orthorhombic Mg$_2$CdSe$_3$ (Cmc2$_1$, no. 36), point defect $\mathrm{v_{Mg}}^{0}$, Mg-rich by DFT (r2SCAN) → formation energy 5.56 eV